Simulation summary

Within PBE+D3(BJ), a neutral H interstitial in monoclinic BiSb$_{3}$SeTe$_{5}$ in Cm (relative to the pure elements, supercell of 30 atoms) (remark: doubtful) is found to have a defect formation energy of 1.07 eV.
orthorhombic RuAsP in Pmn2$_{1}$ was studied in DFT (PBEsol), where its cell parameter a equals 2.912 Å, its cell length b equals 6.030 Å and its c lattice constant equals 5.265 Å.